Computed values

rev-vdW-DF2 run on SiF(ads) on NbSi2(10-12) with Si termination and a precoverage of 13.7 Si/nm², simulation cell of 1.53 nm² in the surface plane (remark: the surface itself rearranges; the layer has a lower arrangement that the search missed) finished: shortest bond from adsorbate Si to surface Si = 2.38 Å, d_F–Si of the adsorbed species = 1.62 Å
rev-vdW-DF2 run on SiH2CH3 coadsorbed with a pre-existing Cp adlayer (1.9 per nm²) on Ni/Si-terminated NiSi(111), simulation cell of 1.54 nm² in the surface plane finished: shortest bond from adsorbate Si to surface Si = 2.36 Å, d_C–H of the adsorbed species = 1.10 Å, d_C–Si of the adsorbed species = 1.89 Å, d_Si–H of the adsorbed species = 1.50 Å
rev-vdW-DF2 run on SiH2I adsorbed on Si-terminated Mo3Si(110) precovered with 14.8 F per nm², simulation cell of 1.35 nm² in the surface plane (remark: the surface itself rearranges; the layer rearranges into a lower form than its reference; the layer has a lower arrangement that the search missed; may include a further rebuilding of the surface) finished: shortest bond from adsorbate Si to surface Si = 2.62 Å, minimum bond length from adsorbed-species silicon to surface molybdenum = 2.73 Å, minimum bond length from adsorbed-species hydrogen to surface molybdenum = 1.87 Å, longest intra-adsorbate Si-H bond length = 1.64 Å, d_Si–I of the adsorbed species = 2.45 Å